Calculated properties

Task: estimate the r2SCAN+rVV10 result for the etch step H(g) → H (on its neighbour O), with none of the surface's bonds parted (the first reaction of H• near the Si-O back bond of (*O)2(*S)SiF; S in place of one of the site's O neighbours) on α-cristobalite SiO2(101) with 4.9 single silanols per nm² (1.63 nm² cell).
Answer: Bader charge of the reacting O atom at the transition state -1.56 e and Bader charge of the reacting H atom at the transition state 0.27 e